crystal, case, theory, remark, result
H-terminated Si(111) (one H per surface Si atom), "etch step (*Si)3SiCl + HF(g) → (*Si)2SiClF + *SiH (HF breaking the Si-Si back bond), A_cell = 1.15 nm²", rev-vdW-DF2//r²SCAN+rVV10, not checked against measurements, initial-state adsorption energy Ead (negative for binding) -0.22 eV
α-cristobalite SiO2(101) with 4.9 single silanols per nm², "reaction O-H* + Ni(iPr-amd)2 → O-Ni(iPr-amd)* + HiPr-amd (first ligand exchange; iPr-amd = N,N'-diisopropylacetamidinato), 1.63 nm² cell", rev-vdW-DF2//r²SCAN+rVV10, not checked against measurements, "pre-reaction adsorption energy, negative when bound -1.91 eV; reaction energy from separated reactants to separated products -0.48 eV; E(separated products, best site found) − E(separated reactants) -0.47 eV"
H-terminated Ge(110) (one H per surface Ge atom), "etch step (*Ge)(*GeH)Ge(OH)2 + H2O(g) → (*GeH)Ge(OH)3 + *GeH (H2O breaking the Ge-Ge back bond; once the site has reacted with 1 H2O), A_cell = 1.36 nm²", RPBE//r²SCAN+rVV10, not checked against measurements, initial-state adsorption energy Ead (negative for binding) -0.16 eV; energy of the product state with respect to the non-interacting reactants -0.41 eV
Si0.5Ge0.5(100)(2×1) with one F per dimer atom, "etch step F2(g) → F (on a further Si and a further Ge) + F (on the site's own Ge), with the surface's Si-Ge parted (the first reaction of F2 near the Ge-Ge back bond of (*Ge)GeF3; once the site has reacted with 2 F2), 1.22 nm² slab cell", HSE06-D3(BJ)//r²SCAN+rVV10, not checked against measurements; one random arrangement of the alloy, binding energy of the reactant on the surface before reaction (negative if bound) -0.04 eV; reaction energy ΔEr from the isolated reactants to the product -5.77 eV
"α-phase Al2O3(0001) surface after hydroxylation, with an areal density of bridging OH of 15.3 nm⁻²", "reaction O-H* + Sb(OEt)3 → O-Sb(OEt)2* + EtOH (first ligand exchange), in-plane supercell area 1.37 nm²", rev-vdW-DF2//r²SCAN+rVV10, not checked against measurements, "pre-reaction adsorption energy, negative when bound -1.15 eV; reaction energy from separated reactants to separated products -0.49 eV; E(separated products, best site found) − E(separated reactants) -0.89 eV; energy of reaction from isolated reactants to adsorbed products, before any product desorbs -0.53 eV; desorption energy of the gaseous product 0.04 eV"
"hydroxylated monoclinic HfO2 (-111) with terminal OH, bridging OH and H2O densities of 2.3, 2.3 and 2.3 nm⁻² respectively", "reaction O-H* + SiCl4 → O-SiCl3* + HCl (first ligand exchange), A_cell = 1.31 nm²", rev-vdW-DF2//r²SCAN+rVV10, not checked against measurements; includes a rearrangement of the surface; other bonds change too; that state lies past the path's highest saddle, reactant Ead (negative for exothermic adsorption) -1.11 eV
amorphous HfF4, "ligand transfer F* + HBr → Br* + HF, which hands Br to a top Hf atom (originally bonded to 6 F), 1.39 nm² cell", rev-vdW-DF2//r²SCAN+rVV10, not checked against measurements; one site of one small amorphous model, "binding energy of the reactant on the surface before reaction (negative if bound) -0.37 eV; reaction energy from the separated reactants to the separated products 0.22 eV; energy of reaction from the isolated reactants to the adsorbed products, without desorption -0.16 eV; product desorption energy 0.38 eV"